DFT results

## amorphous SiO2 with 4.1 OH per nm², band of the Si-O stretch of OH bonded to Hf and Si (mixed with the torsion of OH bonded to Si; 2 modes per cell) at the reacting site before the step O-H* + O-Hf(OH)3* → (O)2Hf(OH)2* + H2O (earlier: HfCl4 binds at O-H and loses Cl as HCl, then H2O replaces the grafted group's Cl with OH, releasing HCl (three times)), 1.5 nm² cell
rev-vdW-DF2 results
remark: such values missed their lab check in r2SCAN+rVV10; one small patch, and a learned potential made the glass
intensity-weighted mean harmonic frequency: 898 cm⁻¹